r2SCAN+rVV10 gives the etch step (*O)3Si(OH) + H2O(g) → (*O)2Si(OH)2 + *OH (H2O breaking the Si-O back bond) on α-cristobalite SiO2(101) with 4.9 single silanols per nm² (1.63 nm² cell) (remark: this method missed its lab check on barriers) an activation barrier (from the adsorbed state) of 1.67 eV, a transition-state energy (relative to the separated reactants) of 0.95 eV and a reverse barrier of 0.65 eV.

HSE06-D3(BJ)//r2SCAN+rVV10 with a ωB97M-V cluster correction predicts that the reaction Si2H5* + H* → SiH2* + SiH4(g) (elimination from an adsorbed fragment; the group's SiH3 leaves with the other site's H) at two neighbouring rebonded atoms at a step's foot (Si-Si2H5 and Si-H) on otherwise hydrogen-terminated Si(001) 2x1 surface with rebonded SB-type steps (4.73 nm² surface cell) (remark: not checked against measurements) has an activation barrier of 2.82 eV and a reverse barrier (from the adsorbed products) of 1.78 eV.